Computed values

With DFT-r2SCAN, we obtain for the (100) facet of monoclinic Cu9Ca2Sr (C2/m) (4.2 Å film) a mean nearest-neighbour distance of 2.553 Å, a film thickness (nucleus to nucleus) of 3.065 Å and a shortest interatomic distance d_min of 2.401 Å. With HSE06+D3, we obtain for a freestanding sheet of monoclinic AsSe2 (C2/m) (3 layers) a mean nearest-neighbour distance of 2.360 Å, a vertical distance between the top and bottom atoms of 13.50 Å and an average spacing between adjacent layers of 5.245 Å. Calculations on the (001) facet of cubic Al5Se8 (F-43m) (10.4 Å film) with DFT-r2SCAN yield a mean nearest-neighbour distance of 2.446 Å, a film thickness (nucleus to nucleus) of 8.316 Å and a shortest interatomic distance d_min of 2.368 Å. Calculations on the (001) facet of tetragonal YCa8 (I4/mmm) (5.4 Å film) with DFT-r2SCAN yield a mean nearest-neighbour distance of 3.697 Å, a film thickness (nucleus to nucleus) of 2.740 Å and a shortest interatomic distance d_min of 3.621 Å. Calculations on the (110) facet of tetragonal CuNb2Ti (P4mm) (6.9 Å film) with DFT-r2SCAN yield a mean nearest-neighbour distance of 2.663 Å, a film thickness (nucleus to nucleus) of 4.592 Å and a shortest interatomic distance d_min of 2.622 Å. With DFT-r2SCAN, we obtain for the (110) facet of tetragonal Al3Sc5 (P4/mmm) (4.4 Å film) a mean nearest-neighbour distance of 2.855 Å, a film thickness (nucleus to nucleus) of 2.708 Å and a shortest interatomic distance d_min of 2.827 Å. With DFT-r2SCAN, we obtain for the (100) surface of LaZnNiGe2 (I-4m2) (6.2 Å film) a mean nearest-neighbour distance of 2.557 Å, a film thickness (nucleus to nucleus) of 4.837 Å and a shortest interatomic distance d_min of 2.340 Å. With DFT-r2SCAN, we obtain for the (10-10) surface of Mg3RuRh2Sn3 (P-62m) (6.5 Å film) a mean nearest-neighbour distance of 2.662 Å, a film thickness (nucleus to nucleus) of 5.061 Å and a shortest interatomic distance d_min of 2.604 Å. Calculations on the (001) facet of orthorhombic Zn6Ni5Mn (Immm) (16.9 Å film) with DFT-PBEsol yield a mean nearest-neighbour distance of 2.459 Å, a film thickness (nucleus to nucleus) of 15.29 Å and a shortest interatomic distance d_min of 2.394 Å. With DFT-r2SCAN, we obtain for the (001) facet of orthorhombic Co3TaTi2 (Imma) (5.9 Å film) a mean nearest-neighbour distance of 2.517 Å, a film thickness (nucleus to nucleus) of 4.289 Å and a shortest interatomic distance d_min of 2.408 Å. Calculations on the (11-20) surface of CsSrSbBr6 (P312) (15.2 Å film) with DFT-r2SCAN yield a mean nearest-neighbour distance of 2.883 Å, a film thickness (nucleus to nucleus) of 13.80 Å and a shortest interatomic distance d_min of 2.514 Å. Calculations on the (100) surface of Pt6Ag5 (C2/m) (14.7 Å film) with DFT-r2SCAN yield a mean nearest-neighbour distance of 2.735 Å, a film thickness (nucleus to nucleus) of 13.69 Å and a shortest interatomic distance d_min of 2.655 Å. Calculations on the (110) facet of tetragonal AuPdPt4 (P4/mmm) (7.9 Å film) with DFT-r2SCAN yield a mean nearest-neighbour distance of 2.743 Å, a film thickness (nucleus to nucleus) of 6.269 Å and a shortest interatomic distance d_min of 2.693 Å. Calculations on the (100) surface of Na2ZnSiSe4 (I-4) (16.6 Å film) with DFT-PBEsol yield a mean nearest-neighbour distance of 2.442 Å, a film thickness (nucleus to nucleus) of 15.96 Å and a shortest interatomic distance d_min of 2.210 Å. With DFT-r2SCAN, we obtain for the (100) surface of KAgF5 (C2/m) (4.2 Å film) a mean nearest-neighbour distance of 2.078 Å, a film thickness (nucleus to nucleus) of 2.567 Å and a shortest interatomic distance d_min of 1.912 Å. Calculations on a slab model of the (11-20) surface of Ni2ScLaSi2 (about 8 Å thick (on the ordered crystal's own axes), with Lu for the outermost La) with DFT-PBEsol yield a mean nearest-neighbour distance of 2.477 Å, a vertical distance between the top and bottom atoms of 6.329 Å and a substituent–host nearest-neighbor distance in the film of 2.832 Å. With DFT-r2SCAN, we obtain for the (10-11) facet of rhombohedral Al4Cu (R-3m) (9.7 Å film) a mean nearest-neighbour distance of 2.604 Å, a film thickness (nucleus to nucleus) of 8.497 Å and a shortest interatomic distance d_min of 2.509 Å. Calculations on the (10-11) facet of hexagonal Zr3Y (P63/mmc) (7.7 Å film) with DFT-r2SCAN yield a mean nearest-neighbour distance of 2.984 Å, a film thickness (nucleus to nucleus) of 6.349 Å and a shortest interatomic distance d_min of 2.876 Å. Calculations on the (10-10) surface of UPtIn (P-62m) (12.6 Å film) with DFT-PBEsol yield a mean nearest-neighbour distance of 2.789 Å, a film thickness (nucleus to nucleus) of 10.94 Å and a shortest interatomic distance d_min of 2.738 Å. Calculations on the (010) facet of orthorhombic Ga3NP2 (Imm2) (16.4 Å film) with DFT-HSE06 yield a mean nearest-neighbour distance of 2.098 Å, a film thickness (nucleus to nucleus) of 15.03 Å and a shortest interatomic distance d_min of 1.932 Å. With DFT-r2SCAN, we obtain for the (001) surface of PdNi2Sn4 (C2/m) (10.1 Å film) a mean nearest-neighbour distance of 2.582 Å, a film thickness (nucleus to nucleus) of 8.471 Å and a shortest interatomic distance d_min of 2.467 Å. Calculations on the (11-20) facet of rhombohedral ordered CdS0.2Te0.8 (R3m) (4.5 Å film) with DFT-r2SCAN yield a mean nearest-neighbour distance of 2.678 Å, a film thickness (nucleus to nucleus) of 2.951 Å and a shortest interatomic distance d_min of 2.471 Å. With DFT-r2SCAN, we obtain for the (110) surface of Y5Ir4In (P4/mmm) (7.1 Å film) a mean nearest-neighbour distance of 2.879 Å, a film thickness (nucleus to nucleus) of 5.035 Å and a shortest interatomic distance d_min of 2.756 Å. With DFT-PBEsol, we obtain for the (110) surface of InSb-IV (Cmcm) (8.7 Å film) a mean nearest-neighbour distance of 2.942 Å, a film thickness (nucleus to nucleus) of 8.072 Å and a shortest interatomic distance d_min of 2.875 Å. With DFT-r2SCAN, we obtain for the (11-20) facet of rhombohedral AgIr3Sc4 (R-3m) (4.6 Å film) a mean nearest-neighbour distance of 2.643 Å, a film thickness (nucleus to nucleus) of 2.404 Å and a shortest interatomic distance d_min of 2.589 Å. Calculations on the (010) facet of orthorhombic InZr4Sc (Cmmm) (7.1 Å film) with DFT-r2SCAN yield a mean nearest-neighbour distance of 3.096 Å, a film thickness (nucleus to nucleus) of 4.548 Å and a shortest interatomic distance d_min of 3.096 Å. Calculations on the (100) facet of tetragonal URb2O4 (I4/mmm) (6.5 Å film) with DFT-HSE06 yield a mean nearest-neighbour distance of 2.216 Å, a film thickness (nucleus to nucleus) of 4.451 Å and a shortest interatomic distance d_min of 1.833 Å. With DFT-r2SCAN, we obtain for the (0001) surface of Zr3NO (R-3) (5.2 Å film) a mean nearest-neighbour distance of 2.120 Å, a film thickness (nucleus to nucleus) of 4.396 Å and a shortest interatomic distance d_min of 2.086 Å. With DFT-PBEsol, we obtain for the (10-10) facet of rhombohedral HfMgN2 (R-3m) (4.6 Å film) a mean nearest-neighbour distance of 2.041 Å, a film thickness (nucleus to nucleus) of 4.736 Å and a shortest interatomic distance d_min of 1.976 Å. With DFT-HSE06, we obtain for the (11-20) surface of NaAcPo2 (R-3m) (12.0 Å film) a mean nearest-neighbour distance of 3.289 Å, a film thickness (nucleus to nucleus) of 9.898 Å and a shortest interatomic distance d_min of 3.203 Å. Calculations on the (010) facet of monoclinic ThBa2Li2S5 (C2/m) (8.4 Å film) with DFT-HSE06 yield a mean nearest-neighbour distance of 2.539 Å, a film thickness (nucleus to nucleus) of 7.192 Å and a shortest interatomic distance d_min of 2.239 Å. With DFT-r2SCAN, we obtain for the (110) facet of orthorhombic SnTiS2Se2 (Imm2) (15.3 Å film) a mean nearest-neighbour distance of 2.462 Å, a film thickness (nucleus to nucleus) of 13.75 Å and a shortest interatomic distance d_min of 2.272 Å.